Calculated properties

Pt7Zr2 (space group #12) was studied in DFT-PBEsol, where its density equals 17.27 g/cm³, its mean distance to the nearest neighbour equals 2.652 Å, its lattice constant a equals 5.090 Å, its lattice constant b equals 8.967 Å, its lattice constant c equals 6.775 Å and its β of the conventional cell equals 105.7 °.

Al5RhTi4 (space group #123) was studied in DFT-HSE06, where its elastic constant C33 equals 180.7 GPa, its elastic constant C44 equals 122.1 GPa, its Poisson's ratio (Hill average) equals 0.245, its longitudinal speed of sound in a polycrystal equals 7.228 km/s, its transverse speed of sound in a polycrystal equals 4.200 km/s and its elastic Debye temperature equals 556.0 K.

Within HSE06+D3, AlGaS3 (space group #36) ((010) biaxial strain, ε = -2.25%) is found to have a volume of 19 Å³ per atom.

Mo4Pd5Pt3 (space group #5) was studied in DFT (LDA) (remark: doubtful: it includes the strain energy of another functional's geometry), where its energy of formation equals -0.3 eV per atom.